r²SCANh predicts that Zn16MoSi15N32 in P1 (remark: the magnetic order is undecided) has a site magnetic moment (max.) of 0.96 Bohr magnetons and a saturation magnetic polarisation J_s of 0.04 T.
r2SCAN gives the iron gallium telluride Fe4GaTe in P-62m a site magnetic moment (max.) of 2.74 Bohr magnetons, a saturation magnetic polarisation J_s of 1.20 T, a magnitude of the spin polarisation P at the Fermi energy of 38 % and a FM stabilisation energy against the most favourable competing order of 14 meV per magnetic atom.